Compound, Space group, Functional, Remark, Result
InAlAsSb, R3m, PBE+D3(BJ), -, cell volume per atom 29.2 Å3/atom
BiCuO3, R-3c, SevenNet-l3i5 (machine-learned potential), -, C44 43.84 GPa; Poisson's ratio ν_H in the Hill approximation 0.331; v_L (polycrystal) 4.255 km s⁻¹; transverse sound velocity v_t of the polycrystalline aggregate 2.137 km s⁻¹; θ_D from elastic constants 296.6 K
Ge4MoTi, P2/c, GGA-PBE, -, density of states within about 0.4 eV of the Fermi energy 0.471 states/eV per atom
MnPd2Sb, Pm-3m, TPSS, doubtful: it includes the strain energy of another functional's geometry, total-energy difference E − E(ordered Fm-3m) 60.72 meV/atom